Calculated properties

[r²SCAN] non-crystalline InGaZnO₄, Ga atom (bonded to 4 O; 3.42 Å from the defect) at an O vacancy holding one H (charge +1; as H on metal; the missing O was bonded to 2 In and 1 Zn; nearest metals In at 2.1 Å, In at 2.1 Å, Zn at 2.3 Å, Ga at 2.9 Å and Zn at 3.1 Å) (remark: such values missed their lab check; a learned potential made the glass; the structure isn't a minimum in HSE06): quadrupole coupling C_Q of ⁷¹Ga = -19.6 MHz, field-gradient asymmetry η = 0.74